| formula | system | method | min. d(In–Ru), adsorbate In to surface Ru [Å] | min. d(Cl–Ru), adsorbate Cl to surface Ru [Å] |
|---|---|---|---|---|
| InCl3 adsorbate on the clean (0001) surface of ruthenium | coverage 0.99 per nm², reacted: split into InCl (on Ru) and 2 × Cl (on Ru), 2 In-Cl bonds opened | r2SCAN+rVV10 | 2.71 | 2.45 |